HSE06+D3(BJ) run on CdI2-type SiS2 finished: theoretical band-gap energy = 2.22 eV
DFT-HSE06 run on manganese technetium fluoride (MnTcF6) [Fm-3m, #225], FM state finished: theoretical band-gap energy = 3.53 eV
HISS run on lead niobium oxide (PbNb6O16) [Amm2, #38] finished: theoretical band-gap energy = 3.60 eV
PBE0 run on SC16 AlAs finished: theoretical band-gap energy = 1.71 eV; vs lab value: AlAs (F-43m): band gap 2.17 eV (300 K)
r²SCANh run on barium hafnium selenide (Ba2HfSe4) [P21/m, #11], sheared by +3.38% between the [100] and [010] axes finished: theoretical band-gap energy = 3.10 eV
DFT-HSE06 run on Au2MgSiSeTe3 [P1, #1] finished: theoretical band-gap energy = 1.41 eV
MVS run on Ba4YSbO8 [Cmmm, #65] finished: theoretical band-gap energy = 3.74 eV
DFT-PBEsol run on Ag2CdSnSSe3 [Aem2] finished: theoretical band-gap energy = 0.00 eV
HSE06+D3 run on CO2 [P42/mnm], at 1.5 GPa finished: theoretical band-gap energy = 8.40 eV
DFT-HSE06 run on Nb3Fe8Zn intermetallic [P3m1, #156] (remark: not the ground state) finished: theoretical band-gap energy = 0.00 eV
DFT-HSE06 run on Mg2HgZn2S5 [I-4m2] finished: theoretical band-gap energy = 2.58 eV
CAM-B3LYP run on C6H16ClN [P31c, #159], P = 2 GPa finished: theoretical band-gap energy = 10.67 eV
DFT-PBEsol run on Zr4FeNi intermetallic [I422, #97] finished: theoretical band-gap energy = 0.00 eV
DFT-HSE06 run on Sr4PdCuZn2 [P-6m2] finished: theoretical band-gap energy = 0.00 eV
DFT-HSE06 run on SrMg2Hg2 intermetallic [I4/mmm, #139], biaxially strained by +1.6% in the (100) plane finished: theoretical band-gap energy = 0.00 eV
TASK run on Re4S5Se2Te [P3m1, #156] finished: theoretical band-gap energy = 0.00 eV
vdW-DF-cx run on iridium palladium silver oxide (IrPd2AgO6) [R3, #146] finished: theoretical band-gap energy = 0.00 eV
WC run on Pb4CdSe2Te3 [R3m, #160] finished: theoretical band-gap energy = 0.60 eV
DFT-HSE06 run on CsNa2Bi [R-3m] finished: theoretical band-gap energy = 0.38 eV
DD-RSH-CAM run on CBr3F [Pnma], at 4.5 GPa finished: theoretical band-gap energy = 5.88 eV
r²SCAN0 run on Ga6P2AsSb3 [P3m1, #156], lattice parameters set to Al6P2AsSb3 values (remark: doubtful) finished: theoretical band-gap energy = 0.59 eV
r²SCANh run on Pb2LaBiO6 [C2/m], on the lattice of Ba2LaBiO6 finished: theoretical band-gap energy = 2.32 eV
rev-vdW-DF2 run on Ge3Sb2Se3Te3 [R3m, #160] finished: theoretical band-gap energy = 0.00 eV
DFT-HSE06 run on Rb2MoOCl5 [I4mm, #107] finished: theoretical band-gap energy = 2.66 eV
DD-r²SCANH run on MgScNO [Pbcm], at 4.5 GPa finished: theoretical band-gap energy = 3.31 eV
sX-LDA run on In2PAs [R-3m] finished: theoretical band-gap energy = 0.51 eV
rev-vdW-DF2 run on lead sulfide (PbS) [P63mc, #186] finished: theoretical band-gap energy = 0.22 eV; vs lab value: PbS (cubic, Fm-3m): band gap 0.41 eV (298 K)
GW (G0W0 from PBEsol) run on Ba2Si3O8 [P21, #4], +1.5% (001) biaxial strain, out-of-plane dimension fixed finished: theoretical band-gap energy = 6.63 eV
DFT (LDA) run on iron platinum nickel silicide (FePtNi2Si5) [Imm2, #44] finished: theoretical band-gap energy = 0.00 eV
HSE06+D3 run on C2H6IP [Pbca, #61] finished: theoretical band-gap energy = 4.05 eV
DFT-HSE06 run on Ba3Sb2P [P-62m, #189] finished: theoretical band-gap energy = 0.81 eV
HSEsol run on magnesium copper indium sulfide (MgCu2In2S5) [P1, #1] finished: theoretical band-gap energy = 1.04 eV